* I2 K1 O6 Rb1 [Pm, #6]: r²SCAN average bond length from Rb to its 12 closest atoms 3.214 Å, average bond length from K to its 12 closest atoms 3.210 Å